zirconium silicate (I4₁/amd, tetragonal), Mn interstitial (Mnᵢ) by r²SCAN => Bader charge of the Mn atom (defect charge +4) 1.93 e, Bader charge of the Mn atom (defect charge +3) 1.74 e, Bader charge of the Mn atom (defect charge +2) 1.45 e, Bader charge of the Mn atom (defect charge +1) 1.14 e, Bader charge of the Mn atom (defect charge 0) 0.96 e, Bader charge of the Mn atom (defect charge -3) -0.12 e
ScAl₇N₈ (Cm, monoclinic), Mn-on-Al substitution (MnAl), ordered-alloy cell, site 2a, N coordination number 4, mean interatomic distance to these N atoms 1.91 Å by r²SCAN => Bader charge of the Mn atom (defect charge +2) 1.69 e, Bader charge of the Mn atom (defect charge +1) 1.62 e, Bader charge of the Mn atom (defect charge 0) 1.50 e, Bader charge of the Mn atom (defect charge -1) 1.27 e
cristobalite-like germanium diselenide (I4̄2d, tetragonal), Mn-on-Ge substitution (MnGe) by r2SCAN+rVV10 => Bader charge of the Mn atom (defect charge +1) 1.04 e, Bader charge of the Mn atom (defect charge 0) 1.08 e, Bader charge of the Mn atom (defect charge -1) 1.10 e, Bader charge of the Mn atom (defect charge -2) 1.08 e